Calculations on an In atom (with a share of the trapped electrons; neighbours O at 2.10, 2.19, 2.22 and 2.27 Å; nearest metal Ga at 2.71 Å; 1.64 Å from the defect) at an O vacancy holding one H (charge -1; as H on metal; the missing O was bonded to 1 In and 2 Ga; nearest metals Ga at 1.6 Å, In at 1.6 Å, Ga at 2.2 Å, In at 3.1 Å and Ga at 3.6 Å) in non-crystalline InGaZnO4 formed by cooling at 3 kelvin per picosecond with r2SCAN (remark: such values missed their lab check, which had only other elements; a learned potential made the glass; metals trap two of the electrons, and in HSE06 such forms are almost never as stable as charge +1) yield a ¹¹⁵In quadrupolar coupling constant C_Q of -138 MHz and a quadrupolar asymmetry parameter ηQ of 0.77.